r²SCAN run on Ca2LaRhPt2Pb3 [Amm2, orthorhombic] finished: La 5d orbital occupancy per atom = 2.1, centroid of the occupied La 5d PDOS (EF = 0) = -2.76 eV, La 4f orbital occupancy per atom = 0.2, centroid of the occupied La 4f PDOS (EF = 0) = -2.01 eV, Rh 4d orbital occupancy per atom = 8.5, centroid of the occupied Rh 4d PDOS (EF = 0) = -2.14 eV